ZnCdO2 [P4/mmm], +3.6% biaxial strain in the (100) plane, other dimensions held by LDA -> wavenumber of the lowest-lying optical phonon at the Brillouin zone centre (negative if imaginary) -144.0 cm-1
NiSi (nickel monosilicide) [Pmmn], under an applied pressure of 12 GPa by PBE -> wavenumber of the lowest-lying optical phonon at the Brillouin zone centre (negative if imaginary) 188.9 cm-1
Ga3Al3Sb5P [P3m1] by PET-OMat-S (machine-learned potential) -> wavenumber of the lowest-lying optical phonon at the Brillouin zone centre (negative if imaginary) 30.57 cm-1
InAlN2 [P3m1], under an applied pressure of 6 GPa by PET-OMat-S (machine-learned potential) -> wavenumber of the lowest-lying optical phonon at the Brillouin zone centre (negative if imaginary) 143.2 cm-1
In3GaSb4 [Pmm2] by MACE-MPA-0 (machine-learned potential) -> wavenumber of the lowest-lying optical phonon at the Brillouin zone centre (negative if imaginary) 41.61 cm-1
SiGe [R-3m], (10-10) biaxial strain, ε = +1% by PET-OMat-S (machine-learned potential) -> wavenumber of the lowest-lying optical phonon at the Brillouin zone centre (negative if imaginary) 83.19 cm-1
Ga3AlAs4 [Amm2], under an applied pressure of 2 GPa by GFN1-xTB (tight binding) -> wavenumber of the lowest-lying optical phonon at the Brillouin zone centre (negative if imaginary) 39.33 cm-1
Hg2SSe [P3m1], in the Cd2SSe lattice by PET-OMat-S (machine-learned potential) -> wavenumber of the lowest-lying optical phonon at the Brillouin zone centre (negative if imaginary) 23.14 cm-1